Crystal  System  Functional  Remark  Result
gas-phase conversion of TiI4 to Ti(CH3O)I3 via protonolysis by CH3OH with release of HI  -  transition-state theory with Eckart tunneling on ωB97M-V//ωB97X-D3(BJ)  this method missed its lab check on rates  log10 of the reaction efficiency k/k_coll at 100 °C in the high-pressure limit -6.8; log10 of the reaction efficiency k/k_coll at 200 °C in the high-pressure limit -6.1; log10 of the reaction efficiency k/k_coll at 300 °C in the high-pressure limit -5.7; log10 of the reaction efficiency k/k_coll at 400 °C in the high-pressure limit -5.4
reaction Mo(PhMe)2(g) + 3 NH3(g) → Mo(s) + 11/2 C2H4(g) + 3 HCN(g)  -  ωB97M-V with measured sublimation enthalpies  this method missed its lab check  ΔrH(298 K) 5.80 eV
TiO2:Er (rutile, 2 Er_Ti + 1 V_O in 8 f.u.)  most stable configuration found, fully relaxed cell, orthorhombic Imm2  r2SCAN+rVV10  not checked against measurements; 4f levels left out  fraction of O character at the top of the valence band 0.98; relative contribution of Ti orbitals to the CB edge 0.93; relative contribution of O orbitals to the CB edge 0.06
amorphous In-Zn oxide (In:Zn = 1:1)  Zn atom (neighbours O at 1.97, 1.99, 2.17 and 2.24 Å; H at 1.68 Å; nearest metal Zn at 2.83 Å; 1.68 Å from the defect) at interstitial H (charge -1; as H on metal; nearest metals Zn at 1.7 Å, In at 1.8 Å, Zn at 2.7 Å, Zn at 2.8 Å and Zn at 2.8 Å)  HSE06 ΔSCF on r2SCAN geometries  not checked against measurements; a learned potential made the glass; usually not the lowest form at this charge; without the cell's charged background, about 0.2 eV higher per unit of positive charge  Zn 2p binding energy relative to the average for zinc in the defect-free film 0.14 eV
amorphous SiO2 with 4.1×10¹⁴ OH/cm²  (cyclopentadienyl)tris(dimethylamido)hafnium adsorbed on a full inhibitor layer of acetic acid (bound by AcOH + OH* → C2H3O2* + H2O; 3.4 per nm²), less one molecule per cell,, 1.45 nm² supercell, gas pressure 10 Pa  transition-state theory on rev-vdW-DF2//r2SCAN+rVV10  not checked against measurements; one patch of a glass that a learned potential made; the slab has a lower form; with estimated vibrations  lg θeq for molecular adsorption at 250 °C, with no reactions considered -8.5
amorphous In-Ga-Zn-O (In:Ga:Zn = 3:1:2)  In atom (with a share of the trapped electrons; neighbours O at 2.10, 2.19, 2.22 and 2.34 Å; nearest metal In at 2.81 Å; 3.29 Å from the defect) at interstitial H (charge -1; as a hydroxyl; nearest metals In at 2.6 Å, In at 2.7 Å, In at 3.0 Å, In at 3.0 Å and In at 3.1 Å)  r2SCAN meta-GGA  a learned potential made the glass; the structure isn't a minimum in HSE06; it may ionize in a larger cell; metals trap two of the electrons, and in HSE06 such forms are almost never as stable as charge +1; includes a lasting rearrangement of the glass  change in s-orbital occupation in the atomic sphere relative to the same atom in the defect-free structure 0.11
bare GaN(10-10) surface  C atom (in CH3; bonded to 3 H, and to N of the surface) of reacted InMe3 (split into CH3In (on Ga and N), CH3 (on N) and CH3 (on Ga)), coverage 1.01 × 10¹⁴ cm⁻²  r2SCAN ΔSCF on r2SCAN+rVV10 geometries  its lab check passed, but had no case like this; other products may be lower  C 1s XPS binding energy referred to the vacuum level of the surface before adsorption and calibrated to a single measured peak 290.73 eV
Cl-terminated m-HfO2(-111) (9.2 Cl nm⁻²)  reaction Hf(hfac)2* + Cl* + Hhfac(g) → Hf(hfac)3* + HCl(g) at a top Hf atom (originally bonded to 4 O and 3 Cl), simulation cell with a 1.31 nm² cross-section parallel to the surface  rev-vdW-DF2//r2SCAN+rVV10  not checked against measurements; a state may be metastable; crowded by its periodic images; includes the strain of a crowded layer; may include a rearrangement of the surface  ligand-uptake reaction energy -0.29 eV